missing O atom with H added, near the boundary of amorphous HfO2 on amorphous SiO2, 2.7 Å into the amorphous HfO2 from interface 1; TASK (remark: one site in one model; a metastable level in HSE06; the same calculation in HSE06 missed its lab check); trap energy ET − EV for the +1/0 transition, with respect to the a-HfO2 valence band: 4.29 eV
an O vacancy with added H near the interface of amorphous HfO2 on amorphous Al2O3, 5.0 Å into the amorphous Al2O3 from interface 1; r²SCAN (remark: one site in one model; one charge is only metastable; the glass itself may hold the carrier; the passivant doesn't stay bonded at the defect; includes a wider rearrangement of the stack; an unsure charge correction; its depth differs with its charge; the same calculation in HSE06 missed its lab check); trap energy ET − EV for the +3/+2 transition, with respect to the a-HfO2 valence band: 5.10 eV
interstitial hydrogen close to the interface of a-HfO2 on 1L WS2, 0.4 Å into the monolayer WS2 from interface 2, bonded to 1 O at charge +1, bonded to 1 Hf at charge -1; HSE06+D3(BJ) (remark: one site in one model; one charge is only metastable; this method missed its lab check); trap energy ET − EV for the +1/-1 transition, with respect to the a-HfO2 valence band: 4.14 eV; conduction band minimum of amorphous HfO2 minus the (+1/-1) charge transition level: 1.42 eV
N on O's site near the interface of amorphous HfO2 on amorphous InGa3Zn2O8, 0.6 Å into the amorphous InGa3Zn2O8 from interface 1, at a site bonded to 1 Ga + 1 Hf + 1 Zn; HSE (remark: one site in one model; the glass itself may hold the carrier; includes a wider rearrangement of the stack; not converged with the cell's size; this method missed its lab check); trap energy ET − EV for the +2/+1 transition, with respect to the a-HfO2 valence band: 2.20 eV; conduction band minimum of amorphous HfO2 minus the (+2/+1) charge transition level: 3.36 eV; trap energy ET − EV for the +1/-1 transition, with respect to the a-InGa3Zn2O8 valence band: 2.75 eV; conduction band minimum of amorphous InGa3Zn2O8 minus the (+1/-1) charge transition level: 0.11 eV; trap energy ET − EV for the +1/-1 transition, with respect to the a-HfO2 valence band: 2.21 eV; conduction band minimum of amorphous HfO2 minus the (+1/-1) charge transition level: 3.34 eV
Zn_Hf defect near the interface between amorphous HfO2 and the amorphous InGaZnO4 beneath it, 0.5 Å into the amorphous HfO2 from interface 2, at a site bonded to 8 O; HSE (remark: one site in one model; a metastable level; includes a wider rearrangement of the stack; involves a charge at which the stack's own anions bond to each other; not converged with the cell's size; this method missed its lab check); trap energy ET − EV for the +1/0 transition, with respect to the a-HfO2 valence band: 0.77 eV; conduction band minimum of amorphous HfO2 minus the (+1/0) charge transition level: 4.78 eV